First-principles data

PBEsol + non-self-consistent spin-orbit coupling on rescaled r2SCAN geometries run on hexagonal Al3Ir (No. 194), free-standing 0.46 nm diameter [10-10] nanowire, 8 atoms/cell, cell formula Al6Ir2, 300 K, I ∥ wire axis (remark: not checked against measurements; partly reconstructed from the ideal cut; run without spin, though it may be magnetic) finished: ballistic conductance (Fermi level shifted by -0.2 eV) = 2.00 G₀, ballistic conductance (Fermi level shifted by -0.1 eV) = 2.05 G₀, ballistic conductance (Fermi level shifted by +0.1 eV) = 3.82 G₀, ballistic conductance (Fermi level shifted by +0.2 eV) = 3.18 G₀
PBEsol + non-self-consistent spin-orbit coupling on rescaled r2SCAN geometries run on tetragonal ditantalum silicide (Ta2Si) (No. 140), free-standing 0.45 nm diameter [100] nanowire, 6 atoms/cell, cell formula Ta4Si2, 300 K, I ∥ wire axis (remark: not checked against measurements) finished: ballistic conductance (Fermi level shifted by -0.2 eV) = 2.00 G₀, ballistic conductance (Fermi level shifted by -0.1 eV) = 2.00 G₀, ballistic conductance (Fermi level shifted by +0.1 eV) = 1.89 G₀, ballistic conductance (Fermi level shifted by +0.2 eV) = 2.25 G₀
PBEsol on rescaled r2SCAN geometries run on Os2Al3 (I4/mmm), free-standing 1.5 nm diameter [100] nanowire, 40 atoms per repeat, as Al24Os16, 300 K, current along the wire (remark: not checked against measurements; functionals differ widely on its moments; its moments gain little, and may vanish with more k-points) finished: ballistic conductance = 14.6 G₀, ballistic conductance per cross-sectional area = 0.642 ×10¹⁵ S/m², ratio to the bulk's ballistic conductance per area = 1.15, ratio to the bulk's conductivity (at the same constant relaxation time) = 0.761